Calculated properties

DFT (r2SCAN) gives monoclinic scandium dioxide [No. 12] a calculated least direct gap of 4.07 eV. hybrid DFT (HSE06) predicts that orthorhombic barium digermanide has a calculated least direct gap of 1.07 eV and a calculated band gap with spin-orbit coupling of 0.93 eV. In experiments on it, the band gap is 1.0 eV (orthorhombic). hybrid DFT (HSE06) gives CdIn2GeN4 [I-42m] a calculated least direct gap of 1.15 eV and a calculated band gap with spin-orbit coupling of 1.16 eV. hybrid DFT (HSE06) gives orthorhombic O7SnTiY2 [No. 74] a calculated least direct gap of 4.84 eV and a calculated band gap with spin-orbit coupling of 4.61 eV.